Calculated properties

SiF(CH3)3* dissociation into SiF(CH3)2* and CH3* on W(110); harmonic transition-state theory on RPBE//rev-vdW-DF2 (remark: a lower path, on which other bonds change too, may exist; only an estimate, as no saddle converged; the reactant is unbound in this method, so this means little); log10 of the forward rate constant in s⁻¹ at 200 °C: -5.4; log10 of the forward rate constant in s⁻¹ at 300 °C: -2.4; log10 of the forward rate constant in s⁻¹ at 400 °C: -0.4
CF2C(O)CHC(CF3)O* → CF3C(O)CHC(CF)O* + F*, Al/Cu-terminated θ-CuAl2(101); harmonic transition-state theory on rev-vdW-DF2 (remark: this method missed its lab check on barriers; the saddle has no imaginary mode on a rigid slab); log10 of the forward rate constant in s⁻¹ at 200 °C: 9.6; log10 of the forward rate constant in s⁻¹ at 300 °C: 10.0; log10 of the forward rate constant in s⁻¹ at 400 °C: 10.2; log10 of the reverse rate coefficient in s⁻¹ per surface site at 300 °C, for unit coverages of the reacting species: -10.1
the reaction Pt(MeCp)(CH3)2* → Pt(MeCp)(CH3)* + CH3* on Si-terminated PtSi(011) (axes b < a < c); harmonic transition-state theory on rev-vdW-DF2 (remark: this method missed its lab check on barriers); log10 of the forward rate constant in s⁻¹ at 200 °C: 6.9; log10 of the forward rate constant in s⁻¹ at 300 °C: 7.8; log10 of the forward rate constant in s⁻¹ at 400 °C: 8.5; log10 of the reverse rate coefficient in s⁻¹ per surface site at 300 °C, for unit coverages of the reacting species: -3.0
reaction Mo(CH2CHCH2)Cp(CO)2* → Mo(cyclo[CCHCHCHCH])(CH2CHCH2)(CO)2* + H* on Mo(321); harmonic transition-state theory on RPBE//rev-vdW-DF2 (remark: an adsorbate's ring lies on the surface, and has nearly left its metal); log10 of the forward rate constant in s⁻¹ at 200 °C: 4.2; log10 of the forward rate constant in s⁻¹ at 300 °C: 5.7; log10 of the forward rate constant in s⁻¹ at 400 °C: 6.8; log10 of the reverse rate coefficient in s⁻¹ per surface site at 300 °C, for unit coverages of the reacting species: -3.7